Simulation summary

Crystal	System	Method	Remark	Initial-state ΔBE(O 1s) vs. the O mean in the defect-free film [eV]	Initial-state contribution to the O 1s binding energy shift, referenced to the same atom with no defect present [eV]
amorphous phase of InGaZnO4 (3 K/ps quench)	O atom (neighbours Zn at 2.13 Å (which has 4 O), In at 2.16 Å (5 O), In at 2.16 Å (4 O), In at 2.28 Å (5 O); 2.83 Å from the defect) at an O vacancy (charge +2; the missing O was bonded to 3 In; nearest metals In at 2.2 Å, In at 2.3 Å, In at 2.4 Å, Zn at 2.8 Å and Ga at 3.4 Å)	r²SCAN	not checked against measurements; a learned potential made the glass; includes a lasting rearrangement of the glass; without the cell's charged background, about 0.2 eV higher per unit of positive charge; with the core hole its sign may differ	1.15	0.60
amorphous In-Ga-Zn-O (In:Ga:Zn = 5:1:3)	O atom (bonded to 2 In, 1 Ga and 1 Zn; 2.47 Å from the defect) at an O vacancy (charge 0; the missing O was bonded to 1 Ga and 2 Zn; nearest metals Ga at 1.6 Å, Zn at 1.7 Å, Zn at 1.7 Å, Zn at 3.0 Å and Zn at 3.2 Å)	r²SCAN	not checked against measurements; a learned potential made the glass; with the core hole its sign may differ	0.15	0.07
amorphous In-Ga-Zn-O (In:Ga:Zn = 5:1:6)	O atom (neighbours Zn at 1.94 Å (which has 3 O), In at 2.09 Å (6 O), In at 2.16 Å (6 O); 3.1 Å from the defect) at an O vacancy (charge 0; the missing O was bonded to 1 In, 1 Ga and 1 Zn; nearest metals Zn at 1.5 Å, Ga at 1.7 Å, In at 2.7 Å, Zn at 3.2 Å and Zn at 3.4 Å)	r²SCAN	not checked against measurements; a learned potential made the glass; it may ionize in a larger cell; with the core hole its sign may differ	-1.03	-0.55
amorphous In-Ga oxide (In:Ga = 2:1)	O atom (bonded to 3 In and 1 Ga; 3.20 Å from the defect) at an O vacancy holding one H (charge +1; as H on metal; the missing O was bonded to 1 In and 2 Ga; nearest metals Ga at 2.1 Å, Ga at 2.5 Å, In at 3.1 Å, Ga at 3.2 Å and Ga at 3.6 Å)	r²SCAN	not checked against measurements; a learned potential made the glass; without the cell's charged background, about 0.2 eV higher per unit of positive charge; with the core hole its sign may differ	0.33	0.26
amorphous In-Ga oxide (In:Ga = 1:1)	O atom (bonded to 1 In and 2 Ga; 3.75 Å from the defect) at an O vacancy holding one H (charge -1; as H on metal; the missing O was bonded to 4 In; nearest metals In at 2.1 Å, In at 2.3 Å, In at 2.3 Å, In at 2.6 Å and Ga at 3.1 Å)	r²SCAN	not checked against measurements; a learned potential made the glass; it may ionize in a larger cell; metals trap two of the electrons, and in HSE06 such forms are almost never as stable as charge +1; without the cell's charged background, about 0.2 eV higher per unit of positive charge; with the core hole its sign may differ	-0.10	-0.48
amorphous In-Ga-Zn oxide (In:Ga:Zn = 2:2:1)	O atom (bonded to 3 In and 1 Zn; 2.35 Å from the defect) at interstitial H (charge -1; as a hydroxyl; nearest metals In at 2.6 Å, In at 2.6 Å, In at 2.7 Å, Ga at 2.8 Å and In at 2.8 Å)	r²SCAN	not checked against measurements; a learned potential made the glass; it may ionize in a larger cell; metals trap two of the electrons, and in HSE06 such forms are almost never as stable as charge +1; without the cell's charged background, about 0.2 eV higher per unit of positive charge; with the core hole its sign may differ	-0.30	0.12
In-Zn-O in the amorphous phase (In:Zn at. ratio 1:2)	O atom (bonded to 1 In and 2 Zn; to 2 In and 2 Zn without the defect; 3.08 Å from the defect) at interstitial H (charge -1; as H on metal; nearest metals Zn at 1.5 Å, In at 2.2 Å, Zn at 2.5 Å, In at 2.6 Å and Zn at 2.8 Å)	r²SCAN	not checked against measurements; a learned potential made the glass; usually not the lowest form at this charge; includes a lasting rearrangement of the glass; without the cell's charged background, about 0.2 eV higher per unit of positive charge; with the core hole its sign may differ	-0.13	-0.02
amorphous In-Ga-Zn-O (In:Ga:Zn = 1:3:6)	O atom (bonded to 1 In, 1 Ga and 2 Zn; 3.65 Å from the defect) at an O vacancy (charge 0; the missing O was bonded to 2 Ga and 1 Zn; nearest metals Ga at 1.3 Å, Ga at 1.3 Å, Zn at 3.0 Å, Zn at 3.0 Å and Zn at 3.5 Å)	r²SCAN	not checked against measurements; a learned potential made the glass; includes a lasting rearrangement of the glass; with the core hole its sign may differ	-0.42	-0.14